Relaxed structures from a DFT study of an O vacancy near the interface of orthorhombic HfO2(100) on amorphous Al2O3

They can include metastable forms and reference structures, such as a clean host or a free molecule. Learned potentials proposed many of the starting structures, and made any amorphous part.

A periodic cell (Al54Hf50O180, charge +2), relaxed in r2SCAN:
284
Lattice="11.2608 0 0 0.0512 11.2991 0 0 0 24.4026" pbc="T T T"
O 7.161 3.974 0.01
O 1.61 3.236 0.123
O 3.605 8.111 0.11
O 4.574 10.635 0.129
O 2.133 11.258 0.117
O 6.249 1.547 0.193
O 8.66 6.099 0.175
O 7.491 8.63 0.152
O 4.682 4.414 0.257
O 8.908 2.18 0.439
O 10.085 10.039 0.374
O 11.173 6.468 0.503
Hf 4.153 6.329 1.046
Hf 6.431 11.014 0.982
Hf 8.865 4.257 1.151
Hf 11.077 8.326 1.205
Hf 1.938 1.655 1.331
Hf 1.104 5.018 1.374
Hf 5.555 3.017 1.501
Hf 7.545 7.165 1.529
Hf 3.337 9.661 1.479
Hf 9.82 0.617 1.557
O 3.841 1.811 1.817
O 10.654 3.962 2.03
O 1.548 8.652 2.043
O 8.173 10.862 1.983
O 5.915 6.133 2.235
O 9.47 7.892 2.41
O 0.407 1.105 2.502
O 2.814 5.592 2.489
O 5.109 10.144 2.51
O 7.33 3.402 2.556
O 6.077 1.177 2.733
O 3.862 7.953 2.704
O 1.649 3.346 2.775
O 8.379 5.629 2.781
O 10.548 10.234 2.838
O 2.63 10.998 2.978
O 0.427 6.338 3.075
O 7.117 8.478 3.129
O 9.372 1.762 3.206
O 4.907 3.911 3.255
Hf 4.372 0.628 3.743
Hf 8.802 9.616 3.717
Hf 11.104 2.883 3.796
Hf 2.12 7.384 3.764
Hf 6.604 5.103 3.867
Hf 7.546 1.831 4.101
Hf 3.089 4.066 4.125
Hf 9.882 6.351 4.075
Hf 5.34 8.591 4.111
Hf 0.815 10.835 4.098
O 3.177 1.999 4.611
O 9.973 4.311 4.645
O 0.955 8.796 4.624
O 7.716 11.057 4.639
O 5.435 6.556 4.699
O 0.154 1.276 5.106
O 2.413 5.815 5.103
O 9.193 8.073 5.082
O 4.672 10.35 5.105
O 6.911 3.53 5.192
O 3.549 8.082 5.347
O 5.784 1.288 5.362
O 1.308 3.531 5.378
O 8.078 5.808 5.357
O 10.343 10.322 5.404
O 8.815 2.029 5.828
O 11.089 6.542 5.803
O 6.589 8.815 5.815
O 2.1 11.036 5.792
O 4.303 4.269 5.858
Hf 1.947 1.777 6.386
Hf 8.708 4.076 6.413
Hf 4.211 6.337 6.401
Hf 10.964 8.592 6.393
Hf 6.489 10.858 6.391
Hf 9.941 0.605 6.719
Hf 0.965 5.114 6.721
Hf 7.739 7.382 6.718
Hf 3.257 9.648 6.732
Hf 5.474 2.858 6.753
O 6.055 6.211 7.245
O 3.768 1.681 7.274
O 10.534 3.956 7.284
O 1.53 8.536 7.273
O 8.285 10.762 7.299
O 0.472 1.097 7.702
O 2.735 5.635 7.698
O 9.507 7.913 7.745
O 7.254 3.395 7.768
O 5.05 10.156 7.781
O 6.13 1.133 8.009
O 1.609 3.363 8.016
O 8.419 5.64 7.97
O 3.895 7.909 7.963
O 10.614 10.147 7.997
O 0.386 6.249 8.443
O 9.376 1.737 8.478
O 4.893 3.946 8.489
O 7.158 8.464 8.457
O 2.692 10.741 8.481
Hf 4.373 0.572 9.024
Hf 11.067 2.846 9.024
Hf 6.598 5.132 9.006
Hf 2.115 7.356 8.982
Hf 8.823 9.674 9.06
Hf 3.083 3.995 9.349
Hf 9.849 6.358 9.344
Hf 0.828 10.761 9.278
Hf 7.575 1.842 9.414
Hf 5.368 8.545 9.387
O 5.337 6.502 9.805
O 3.162 1.944 9.886
O 0.912 8.748 9.894
O 10.008 4.323 9.974
O 7.684 11.113 9.959
O 2.414 5.724 10.22
O 0.178 1.187 10.259
O 6.942 3.573 10.366
O 9.249 8.087 10.392
O 8.014 5.86 10.528
O 4.71 10.306 10.485
O 3.49 8.044 10.615
O 10.246 10.389 10.594
O 5.703 1.33 10.668
O 1.289 3.462 10.685
O 6.728 8.864 11.008
O 8.824 2.024 11.164
O 4.316 4.242 11.194
O 11.047 6.576 11.182
O 2.068 10.867 11.161
Hf 1.855 1.549 11.476
Hf 8.59 4.152 11.64
Hf 4.068 6.273 11.588
Hf 10.991 8.712 11.615
Hf 6.48 10.831 11.677
Hf 0.793 5.026 11.881
Hf 7.832 7.393 11.943
Hf 9.947 0.605 12.146
Hf 5.335 2.758 12.144
Hf 3.367 9.521 12.075
O 5.872 6.806 12.315
O 10.396 4.088 12.645
O 3.416 1.959 12.654
O 2.357 5.894 12.713
O 8.361 10.638 12.704
O 1.464 8.502 12.763
O 0.374 1.625 12.874
O 7.08 3.42 12.951
O 8.309 5.699 13.085
O 9.614 8.068 13.093
O 11.03 10.306 13.063
O 6.117 0.96 13.174
O 5.18 9.803 13.159
O 3.783 7.701 13.348
Al 5.566 7.798 13.848
O 9.377 1.951 13.924
Al 10.933 2.938 13.931
O 1.36 3.863 13.882
O 7.336 8.213 13.865
O 2.821 10.43 13.863
Al 2.098 7.156 14.006
Al 2.873 2.843 14.097
O 4.395 3.747 14.08
Al 8.613 9.485 14.087
Al 1.149 9.876 14.141
Al 7.868 2.732 14.342
O 0.322 6.373 14.428
Al 7.629 5.755 14.707
O 5.875 6.082 14.746
Al 10.128 7.327 14.682
Al 6.379 0.356 14.791
Al 4.151 9.982 14.975
Al 4.443 5.139 15.102
O 2.241 1.921 15.328
O 2.75 5.806 15.321
O 1.643 8.426 15.267
O 7.741 10.544 15.298
O 7.988 4.148 15.427
Al 0.958 4.957 15.359
O 5.12 8.511 15.446
O 9.975 9.009 15.37
O 6.941 1.837 15.505
O 10.752 3.877 15.56
O 0.69 10.912 15.569
O 8.909 6.556 15.713
O 5.004 0.001 15.763
Al 1.846 0.683 16.395
Al 9.323 4.044 16.601
Al 10.888 9.963 16.553
O 3.061 10.188 16.55
O 4.44 4.855 16.86
Al 6.083 8.151 16.904
Al 2.178 8.721 16.931
Al 8.08 10.329 17.028
Al 7.317 1.997 17.177
O 1.17 5.227 17.186
O 9.062 2.367 17.253
Al 2.924 5.707 17.34
O 6.647 6.48 17.297
O 7.831 8.623 17.309
O 9.717 10.917 17.472
Al 4.403 11.069 17.488
Al 8.529 6.878 17.602
O 3.094 1.058 17.684
O 0.619 1.222 17.702
O 3.07 7.428 17.667
O 7.137 0.36 17.837
Al 5.939 4.927 17.754
O 0.653 9.209 17.803
O 5.317 9.407 17.806
O 6.396 3.201 17.988
O 8.875 5.067 17.964
Al 10.187 1.265 18.073
O 10.289 7.095 18.236
Al 0.259 5.819 18.594
Al 1.945 1.369 18.933
O 4.815 -0.001 19.195
O 3.14 5.437 19.185
Al 11.256 8.313 19.248
O 5.826 5.022 19.504
O 1.202 7.022 19.491
Al 4.945 9.391 19.529
Al 6.577 0.143 19.55
O 1.748 2.991 19.637
Al 3.087 7.279 19.637
O 10.197 1.951 19.745
O 10.795 4.643 19.712
O 7.928 6.747 19.728
O 3.143 9.158 19.672
Al 6.269 3.341 19.849
O 4.976 7.58 19.824
Al 8.995 5.103 19.904
O 8.521 0.165 20.143
O 9.675 8.79 20.089
O 1.577 0.353 20.25
O 8.06 3.646 20.198
Al 3.102 4.019 20.17
O 4.477 2.957 20.315
Al 6.225 6.487 20.306
O 6.655 1.677 20.418
Al 0.127 3.109 20.361
O 6.44 9.918 20.411
Al 8.522 1.946 20.631
Al 2.129 10.107 20.703
Al 9.731 10.386 20.777
O 0.672 9.109 20.873
Al 8.835 7.564 21.135
O 9.306 5.905 21.569
Al 4.918 1.988 21.747
O 3.018 7.224 21.753
O 2.553 4.387 21.855
O 6.341 6.118 22.036
O 0.331 2.737 22.087
O 7.754 8.599 22.076
O 5.107 0.296 22.183
Al 6.325 10.223 22.152
O 2.934 10.057 22.276
O 8.776 2.122 22.367
O 6.035 3.202 22.445
O 0.493 6.411 22.384
Al 0.304 8.166 22.361
O 10.195 10.561 22.401
Al 2.143 5.948 22.595
O 5.34 8.806 22.601
O 3.272 1.829 22.704
Al 1.956 2.994 22.809
Al 3.648 8.51 22.791
O 9.883 7.968 22.929
Al 6.583 7.66 23.108
Al 3.574 0.111 23.228
Al 10.092 6 23.291
Al 10.24 2.496 23.376
Al 5.987 4.859 23.387
O 7.475 10.805 23.424
Al 7.425 2.397 23.542
Al 8.799 9.484 23.483
Al 0.23 10.715 23.718
O 10.149 4.227 23.808
O 0.891 9.033 23.762
O 11.086 1.105 24.24
O 2.44 5.772 24.317
O 5.914 6.582 24.316

A periodic cell (Al54Hf50O180, charge +2), relaxed in r2SCAN:
284
Lattice="11.2608 0 0 0.0512 11.2991 0 0 0 24.4026" pbc="T T T"
O 7.102 3.957 0.035
O 6.186 1.589 0.086
O 1.43 3.413 0.145
O 3.631 8.157 0.113
O 7.519 8.657 0.107
O 4.542 10.688 0.097
O 4.677 4.456 0.184
O 8.608 6.099 0.153
O 8.912 2.162 0.44
O 10.105 10.031 0.378
O 11.108 6.469 0.484
O 1.905 10.986 0.468
Hf 4.146 6.361 1.042
Hf 6.414 11.088 0.99
Hf 1.896 1.682 1.141
Hf 8.828 4.247 1.15
Hf 11.075 8.312 1.239
Hf 5.521 3.038 1.447
Hf 1.081 5.072 1.407
Hf 7.529 7.191 1.512
Hf 3.28 9.695 1.488
Hf 9.848 0.624 1.565
O 3.776 1.794 1.78
O 10.615 4.009 2.043
O 8.169 10.884 1.96
O 1.558 8.579 2.064
O 5.908 6.13 2.212
O 9.44 7.904 2.406
O 0.451 1.135 2.491
O 7.305 3.402 2.542
O 2.81 5.625 2.502
O 5.109 10.181 2.477
O 6.056 1.203 2.676
O 3.873 7.961 2.716
O 1.638 3.38 2.751
O 8.35 5.645 2.773
O 10.553 10.242 2.841
O 0.398 6.376 3.085
O 7.097 8.497 3.116
O 2.666 10.881 3.133
O 9.376 1.763 3.203
O 4.879 3.91 3.221
Hf 4.344 0.639 3.725
Hf 8.794 9.623 3.708
Hf 11.118 2.887 3.771
Hf 2.127 7.402 3.776
Hf 6.578 5.106 3.852
Hf 7.533 1.837 4.078
Hf 3.068 4.069 4.107
Hf 9.855 6.343 4.075
Hf 5.324 8.614 4.097
Hf 0.82 10.849 4.104
O 3.153 2.001 4.611
O 9.959 4.305 4.648
O 0.941 8.805 4.64
O 7.687 11.062 4.616
O 5.426 6.567 4.693
O 0.138 1.287 5.112
O 2.397 5.815 5.109
O 9.174 8.075 5.075
O 4.667 10.363 5.111
O 6.899 3.532 5.177
O 5.769 1.299 5.338
O 1.293 3.538 5.373
O 8.057 5.807 5.359
O 3.54 8.09 5.355
O 10.314 10.327 5.401
O 8.784 2.02 5.825
O 4.299 4.274 5.846
O 11.064 6.541 5.811
O 6.577 8.82 5.818
O 2.063 11.042 5.843
Hf 1.928 1.785 6.388
Hf 8.694 4.071 6.4
Hf 4.196 6.337 6.393
Hf 10.95 8.596 6.382
Hf 6.469 10.865 6.376
Hf 9.928 0.608 6.711
Hf 5.46 2.859 6.74
Hf 0.947 5.117 6.717
Hf 7.718 7.383 6.712
Hf 3.24 9.652 6.735
O 3.753 1.683 7.277
O 10.515 3.952 7.289
O 6.035 6.214 7.252
O 1.513 8.53 7.281
O 8.268 10.76 7.293
O 0.453 1.104 7.718
O 2.72 5.634 7.701
O 9.486 7.915 7.744
O 7.234 3.395 7.765
O 5.035 10.158 7.785
O 6.114 1.134 8
O 1.592 3.365 8.018
O 8.399 5.636 7.973
O 3.877 7.908 7.973
O 10.604 10.147 7.991
O 9.356 1.734 8.483
O 4.875 3.944 8.488
O 0.367 6.244 8.451
O 7.139 8.458 8.47
O 2.68 10.734 8.503
Hf 4.356 0.571 9.02
Hf 11.049 2.841 9.023
Hf 6.577 5.128 9.003
Hf 2.097 7.353 8.982
Hf 8.81 9.67 9.043
Hf 3.065 3.994 9.346
Hf 9.824 6.352 9.338
Hf 0.81 10.76 9.28
Hf 7.553 1.835 9.406
Hf 5.347 8.542 9.388
O 5.322 6.498 9.822
O 3.143 1.94 9.894
O 0.896 8.745 9.901
O 9.993 4.318 9.986
O 7.657 11.099 9.952
O 2.391 5.719 10.23
O 0.154 1.182 10.28
O 6.92 3.563 10.374
O 9.22 8.081 10.394
O 7.994 5.843 10.535
O 4.689 10.306 10.5
O 3.473 8.037 10.633
O 10.232 10.38 10.585
O 5.687 1.324 10.669
O 1.271 3.455 10.69
O 6.676 8.848 11.037
O 8.802 2.015 11.168
O 4.293 4.237 11.198
O 11.027 6.57 11.184
O 2.05 10.863 11.184
Hf 1.842 1.548 11.485
Hf 8.573 4.138 11.646
Hf 4.048 6.264 11.6
Hf 10.967 8.698 11.608
Hf 6.466 10.829 11.675
Hf 0.77 5.022 11.873
Hf 7.796 7.375 11.941
Hf 9.94 0.598 12.126
Hf 5.325 2.761 12.136
Hf 3.359 9.522 12.082
O 5.848 6.761 12.351
O 3.403 1.958 12.665
O 10.387 4.077 12.654
O 2.332 5.869 12.733
O 8.353 10.624 12.658
O 1.444 8.483 12.769
O 0.361 1.61 12.897
O 7.062 3.416 12.966
O 8.302 5.688 13.098
O 9.59 8.049 13.094
O 10.997 10.283 13.066
O 6.108 0.97 13.178
O 5.156 9.832 13.212
O 3.769 7.695 13.375
O 7.307 8.208 13.847
O 9.348 1.932 13.928
Al 10.895 2.925 13.941
O 1.347 3.815 13.937
Al 5.553 7.76 13.892
O 2.798 10.412 13.875
Al 2.079 7.132 14.015
Al 8.594 9.468 14.029
Al 2.882 2.832 14.12
O 4.396 3.747 14.094
Al 1.133 9.846 14.118
Al 7.826 2.686 14.357
O 0.285 6.343 14.46
Al 7.607 5.705 14.712
Al 10.072 7.291 14.688
Al 6.305 0.347 14.793
O 5.868 6.073 14.804
Al 4.138 9.964 14.979
Al 4.448 5.107 15.157
O 7.691 10.53 15.214
O 1.593 8.391 15.273
O 2.385 1.902 15.411
O 7.967 4.109 15.432
Al 0.935 4.925 15.374
O 2.75 5.785 15.353
O 9.913 8.986 15.38
O 6.897 1.803 15.541
O 5.109 8.497 15.493
O 0.676 10.894 15.54
O 10.718 3.849 15.591
O 8.843 6.54 15.734
O 5.014 11.293 15.826
Al 1.78 0.678 16.379
Al 10.888 9.926 16.519
O 3.048 10.109 16.536
Al 9.276 4.002 16.628
O 4.433 4.805 16.919
Al 2.169 8.654 16.922
Al 8.101 10.258 16.884
Al 6.001 8.124 16.988
Al 7.229 1.97 17.229
O 1.175 5.178 17.201
O 8.976 2.334 17.279
O 7.757 8.603 17.312
Al 2.925 5.654 17.372
O 6.561 6.446 17.429
O 9.697 10.882 17.393
Al 4.298 11.008 17.524
O 0.488 1.264 17.599
Al 8.464 6.853 17.628
O 3.085 7.384 17.699
O 7.187 0.252 17.832
O 2.887 0.878 17.823
O 0.652 9.192 17.786
Al 5.899 4.836 17.904
O 5.272 9.456 17.875
O 8.873 5.052 17.992
Al 10.089 1.233 18.068
O 6.378 3.163 18.083
O 10.271 7.082 18.189
Al 0.254 5.827 18.556
Al 1.626 1.245 18.948
O 3.128 5.356 19.244
Al 11.215 8.271 19.187
O 4.607 11.285 19.342
O 1.202 7.027 19.45
Al 7.403 11.224 19.546
Al 4.938 9.398 19.588
O 10.299 2.109 19.664
O 10.844 4.725 19.742
O 5.84 4.995 19.676
O 7.959 6.827 19.694
Al 3.077 7.242 19.668
O 3.124 9.142 19.719
O 1.786 2.814 19.765
O 4.983 7.598 19.836
Al 9.026 5.15 19.915
O 9.751 8.915 20.05
O 0.959 0.04 20.116
O 9.009 0.171 20.07
O 8.172 3.643 20.247
Al 3.167 3.899 20.215
O 6.839 1.495 20.284
O 4.534 2.795 20.302
Al 6.272 6.542 20.31
O 6.5 10.01 20.345
Al 0.166 3.222 20.4
Al 6.364 3.44 20.38
Al 5.045 1.148 20.514
Al 8.734 1.986 20.622
Al 2.062 10.04 20.725
Al 10.479 10.468 20.722
O 0.659 9.017 20.938
Al 8.88 7.694 21.121
O 9.289 5.98 21.537
O 2.986 7.244 21.768
O 2.585 4.326 21.883
O 5.08 0.312 22.036
O 6.397 6.246 22.039
O 7.727 8.704 22.034
O 0.269 2.784 22.097
Al 6.393 10.221 22.137
O 6.311 3.468 22.213
O 2.874 10.154 22.284
O 8.788 2.048 22.362
O 0.481 6.319 22.39
Al 0.302 8.066 22.416
O 10.369 10.615 22.431
O 5.305 8.865 22.528
Al 2.156 5.919 22.613
O 9.852 7.998 22.848
Al 3.611 8.558 22.811
Al 1.852 3.027 22.888
Al 6.586 7.739 23.11
Al 3.705 0.18 23.162
O 2.778 1.629 23.275
Al 10.03 5.973 23.282
Al 7.361 2.455 23.426
Al 10.204 2.473 23.416
Al 6.046 4.939 23.356
Al 8.848 9.561 23.436
O 7.485 10.862 23.394
O 10.02 4.212 23.766
O 0.902 8.921 23.787
Al 0.333 10.67 23.83
O 11.158 1.135 24.262
O 2.433 5.838 24.335
O 5.904 6.648 24.307

A periodic cell (Al54Hf50O180, charge +1, net moment 1 μB), relaxed in r2SCAN:
284
Lattice="11.2608 0 0 0.0512 11.2991 0 0 0 24.4026" pbc="T T T"
O 7.162 3.964 0.03
O 1.606 3.265 0.14
O 3.605 8.115 0.099
O 4.674 10.548 0.073
O 6.3 1.508 0.239
O 8.615 6.137 0.174
O 7.385 8.729 0.209
O 2.326 0.039 0.259
O 4.684 4.41 0.305
O 9.955 10.171 0.334
O 8.957 2.213 0.44
O 11.174 6.459 0.574
Hf 6.477 10.926 0.953
Hf 8.87 4.299 1.145
Hf 4.154 6.346 1.051
Hf 11.015 8.394 1.077
Hf 1.979 1.694 1.344
Hf 1.113 5.035 1.395
Hf 3.325 9.702 1.444
Hf 5.586 2.997 1.53
Hf 7.546 7.218 1.539
Hf 9.839 0.661 1.565
O 3.867 1.846 1.89
O 10.656 3.952 2.02
O 1.516 8.621 1.967
O 8.188 10.925 2.04
O 5.928 6.199 2.252
O 9.485 7.935 2.381
O 0.428 1.134 2.488
O 2.834 5.606 2.494
O 5.104 10.164 2.502
O 7.358 3.425 2.568
O 3.853 7.971 2.702
O 6.086 1.204 2.785
O 1.661 3.374 2.801
O 8.393 5.665 2.782
O 10.575 10.256 2.802
O 2.643 10.971 3.028
O 0.448 6.27 3.142
O 7.134 8.524 3.148
O 9.391 1.777 3.235
O 4.933 3.953 3.264
Hf 2.109 7.401 3.734
Hf 8.832 9.65 3.713
Hf 4.383 0.637 3.753
Hf 11.117 2.905 3.8
Hf 6.619 5.124 3.865
Hf 7.558 1.837 4.112
Hf 3.108 4.086 4.13
Hf 9.899 6.362 4.076
Hf 5.333 8.604 4.098
Hf 0.828 10.847 4.086
O 3.193 2.015 4.63
O 0.948 8.805 4.608
O 9.975 4.323 4.654
O 5.447 6.571 4.709
O 7.736 11.07 4.67
O 0.17 1.289 5.103
O 2.43 5.834 5.103
O 9.205 8.087 5.074
O 4.686 10.355 5.115
O 6.918 3.544 5.198
O 3.549 8.097 5.341
O 5.795 1.292 5.389
O 1.319 3.545 5.391
O 8.086 5.82 5.361
O 10.345 10.337 5.389
O 8.825 2.043 5.848
O 11.088 6.553 5.823
O 6.587 8.819 5.824
O 2.1 11.042 5.804
O 4.311 4.279 5.873
Hf 1.956 1.787 6.387
Hf 8.714 4.087 6.416
Hf 4.214 6.354 6.395
Hf 10.967 8.602 6.386
Hf 6.498 10.859 6.397
Hf 9.948 0.613 6.717
Hf 0.973 5.125 6.72
Hf 7.739 7.391 6.712
Hf 3.264 9.654 6.727
Hf 5.481 2.865 6.757
O 6.06 6.215 7.25
O 3.772 1.689 7.288
O 10.54 3.966 7.293
O 1.535 8.536 7.268
O 8.295 10.771 7.31
O 0.474 1.106 7.705
O 2.74 5.642 7.698
O 9.509 7.921 7.741
O 7.259 3.4 7.774
O 5.053 10.161 7.789
O 6.135 1.138 8.023
O 1.615 3.368 8.024
O 8.424 5.644 7.975
O 3.9 7.914 7.96
O 10.624 10.15 7.988
O 9.381 1.74 8.488
O 4.899 3.947 8.501
O 0.393 6.25 8.452
O 7.162 8.47 8.459
O 2.695 10.744 8.485
Hf 4.378 0.574 9.028
Hf 11.072 2.849 9.026
Hf 6.602 5.134 9.007
Hf 2.121 7.358 8.978
Hf 8.83 9.676 9.057
Hf 9.854 6.356 9.343
Hf 0.833 10.763 9.276
Hf 7.579 1.841 9.419
Hf 3.088 3.994 9.352
Hf 5.372 8.547 9.385
O 5.339 6.502 9.804
O 3.168 1.946 9.898
O 0.912 8.747 9.888
O 10.014 4.322 9.988
O 7.684 11.111 9.962
O 2.423 5.723 10.216
O 0.181 1.187 10.262
O 6.949 3.572 10.372
O 9.251 8.082 10.384
O 8.019 5.853 10.529
O 4.713 10.304 10.485
O 3.491 8.044 10.609
O 10.247 10.387 10.587
O 5.702 1.33 10.68
O 1.291 3.462 10.692
O 6.729 8.86 11.007
O 8.824 2.02 11.173
O 4.316 4.234 11.21
O 11.049 6.57 11.185
O 2.072 10.865 11.159
Hf 1.858 1.546 11.478
Hf 8.588 4.145 11.646
Hf 4.064 6.269 11.584
Hf 10.992 8.707 11.608
Hf 6.479 10.826 11.68
Hf 0.782 5.015 11.892
Hf 7.827 7.384 11.938
Hf 9.951 0.599 12.147
Hf 3.369 9.516 12.075
Hf 5.326 2.748 12.167
O 5.869 6.794 12.308
O 3.408 1.938 12.676
O 10.392 4.071 12.663
O 2.354 5.88 12.71
O 8.366 10.634 12.697
O 1.465 8.492 12.753
O 0.381 1.615 12.878
O 7.08 3.406 12.97
O 8.303 5.685 13.09
O 9.604 8.056 13.067
O 5.178 9.793 13.149
O 11.037 10.299 13.05
O 6.107 0.951 13.179
O 3.782 7.686 13.335
Al 5.562 7.785 13.841
O 7.326 8.206 13.846
O 9.387 1.924 13.926
Al 10.94 2.916 13.948
O 1.359 3.852 13.89
O 2.821 10.421 13.861
Al 2.094 7.146 13.998
Al 2.855 2.811 14.126
O 4.381 3.714 14.103
Al 8.597 9.473 14.076
Al 1.148 9.872 14.141
Al 7.883 2.709 14.351
O 0.31 6.357 14.414
Al 7.627 5.707 14.718
O 5.869 6.045 14.729
Al 10.113 7.312 14.654
Al 6.358 0.348 14.797
Al 4.13 9.973 14.995
Al 4.421 5.126 15.097
O 1.65 8.417 15.25
O 2.736 5.804 15.315
O 9.97 8.993 15.331
O 7.695 10.508 15.273
O 2.195 1.915 15.366
Al 0.945 4.95 15.365
O 5.104 8.492 15.439
O 6.958 1.814 15.511
O 8.028 4.11 15.452
O 10.763 3.838 15.58
O 0.683 10.904 15.565
O 8.894 6.557 15.687
O 4.979 0.002 15.762
Al 1.802 0.677 16.447
Al 10.859 9.954 16.53
O 3.052 10.182 16.561
Al 9.352 3.938 16.659
O 4.409 4.839 16.855
Al 6.055 8.121 16.904
Al 2.163 8.716 16.921
Al 8.028 10.296 17.002
Al 7.339 1.954 17.19
O 1.147 5.257 17.186
O 6.641 6.437 17.243
O 9.08 2.285 17.346
Al 2.907 5.716 17.349
O 7.799 8.588 17.285
O 9.651 10.878 17.386
Al 8.525 6.852 17.544
Al 4.398 11.07 17.503
O 3.079 1.052 17.712
Al 5.926 4.897 17.715
O 3.072 7.437 17.658
O 7.071 0.32 17.804
O 0.591 1.148 17.793
O 0.638 9.192 17.76
O 5.304 9.389 17.803
O 6.407 3.182 17.971
O 8.904 5.048 17.956
O 10.25 7.121 18.238
Al 10.155 1.097 18.278
Al 0.236 5.869 18.592
Al 1.945 1.373 18.983
O 3.105 5.464 19.189
O 4.891 11.283 19.205
Al 11.24 8.377 19.251
O 5.759 5.008 19.453
O 1.185 7.072 19.473
Al 4.954 9.398 19.534
Al 6.609 0.151 19.561
O 1.725 3.031 19.619
Al 3.062 7.308 19.642
O 10.794 4.716 19.748
O 7.84 6.713 19.661
O 3.145 9.18 19.688
O 10.164 2.07 19.825
Al 6.233 3.347 19.823
O 4.961 7.582 19.809
Al 8.993 5.128 19.902
O 8.471 0.259 20.036
O 9.661 8.821 20.08
O 8.005 3.713 20.237
Al 3.073 4.049 20.175
O 4.447 2.987 20.325
Al 6.151 6.441 20.297
O 1.772 0.448 20.393
O 6.611 1.709 20.431
Al 0.129 3.18 20.381
O 6.471 9.908 20.432
Al 9.896 10.546 20.517
Al 8.492 2.003 20.643
Al 2.155 10.135 20.752
Al 8.722 7.611 20.925
O 0.696 9.127 20.901
O 9.322 6.072 21.546
Al 4.897 2.009 21.743
O 3.031 7.23 21.747
O 2.523 4.425 21.858
O 6.291 6.066 22.018
O 0.336 2.807 22.104
O 7.826 8.467 22.138
O 5.081 0.323 22.171
Al 6.261 10.258 22.153
O 2.977 10.062 22.313
O 10.018 10.502 22.271
O 8.764 2.146 22.38
O 0.481 6.522 22.433
Al 0.256 8.272 22.406
O 6.009 3.185 22.495
O 5.365 8.768 22.541
Al 2.12 5.992 22.602
O 3.285 1.867 22.746
Al 1.963 3.022 22.826
Al 3.674 8.511 22.784
Al 6.574 7.612 23.083
Al 3.599 0.13 23.269
Al 10.072 6.093 23.323
O 9.973 8.036 23.34
Al 10.241 2.559 23.368
Al 5.965 4.835 23.41
Al 8.742 9.488 23.432
O 7.446 10.81 23.365
Al 7.418 2.389 23.558
Al 11.196 10.774 23.559
O 0.878 9.276 23.725
O 10.114 4.294 23.78
O 11.129 1.124 24.167
O 2.441 5.787 24.319
O 5.911 6.564 24.306
